4H-SiC (P63mc), Zn on C's site, 4H polytype, hexagonal (h) C site, charge +1, 3 unpaired electrons, no free-carrier scattering, averaged over directions
functional: r²SCAN + T-matrix and Boltzmann transport
remark: this method missed its lab check on dopants that give free carriers; the defect's scattering is probably a little low; leaves out scattering by the defect's spin or reorientation; rough, as it's largely extrapolated to long waves
k_L (300 K, defect conc. 1e21 cm⁻³): 64.4 W/mK